Calculated properties

| Crystal | Symmetry | Case | Functional | Remark | Result |
|---|---|---|---|---|---|
| GdSi | - | (010)-oriented film, approximately 8 Å thick, with Ti on the outermost Gd sites | HSE | - | density of states within about 0.2 eV of the Fermi level 0.380 states/eV per atom; spin polarisation near the Fermi level -13.30 %; largest spin moment on one atom 7.124 μB |
| Y3Pd2Zn | P4/mmm | - | HISS | - | density of states within about 0.4 eV of the Fermi level 0.532 states/eV per atom |
| rhombohedral LaNi₂Ga | R3̄m | (112̄0) surface, 12.4 Å thick | r2SCAN+rVV10 | - | work function 3.6 eV |
| monoclinic Ga₂B₃N₃As₂ | Cm | - | PET-OMat-S (machine-learned potential) | - | shear modulus (Hill average) 80.31 GPa; Young's modulus (Hill average) 205.8 GPa; Poisson's ratio (Hill average) 0.281 |
| orthorhombic Cd₂HgS₂Se | Imm2 | (010) surface, 4.2 Å thick | r²SCAN | - | ionization potential 5.8 eV |
| tetragonal Ge₅Si₇ | P4̄m2 | tin-on-silicon substitution (Sn_Si) (site 1 of 4), 1 out of 28 | GW (G₀W₀@PBEsol) | - | computed widest gap near the Fermi level 0.635 eV; computed gap between filled and empty levels 0.635 eV |
| FeSi2 | P4/mmm | As substituting for Si, 1 in 16 | GGA-PBEsol | - | substitution energy 1.3 eV |
| hexagonal Sc₃Rh₂In₃ | P6̄2m | (101̄0) surface, 12.8 Å thick | HSE | doubtful | density of states within about 0.2 eV of the Fermi level 0.484 states/eV per atom |
| wurtz-stannite Ag₂CdSiS₄ | - | - | DFT-LDA | - | formation energy -0.5 eV/atom |
| SrThBr₆ | - | iodine-on-bromine substitution (I_Br) (next to 2 Th) in a sheet, 1 out of 24 | HISS | - | electron affinity 3.4 eV |
| rhombohedral Mo₂Cr₃Fe | R3̄m | neutral chromium vacancy (V_Cr), 24 atoms per supercell | GGA-PBEsol | - | density of states within about 0.4 eV of the Fermi level 1.327 states/eV per atom; spin polarisation near the Fermi level 0.12 %; net spin moment of the cell 0.511 μB; largest spin moment on one atom 0.284 μB |
| RhAuCu2 | P4/mmm | (110) surface, 3.9 Å film | r²SCAN | - | density of states within about 0.2 eV of the Fermi level 1.300 states/eV per atom |
| orthorhombic CN | Pnnm | - | r2SCAN+rVV10 | - | computed widest gap near the Fermi level 4.105 eV; computed gap between filled and empty levels 4.105 eV |
| Ba3Mg2 | P4/mmm | (110) surface, 6.0 Å film | r²SCAN | - | density of states within about 0.2 eV of the Fermi level 1.331 states/eV per atom |
| orthorhombic In₂MnTeO₈ | Cmmm | (010) surface, 10.4 Å thick | r2SCAN+rVV10 | - | electron affinity 6.6 eV |
| monoclinic Pb₃Sn₂S₄Se | C2 | germanium-on-lead substitution (Ge_Pb) (site 3 of 3), 1 out of 15 | PET-MAD-S 1.6 (machine-learned potential) | - | substitution energy 0.9 eV |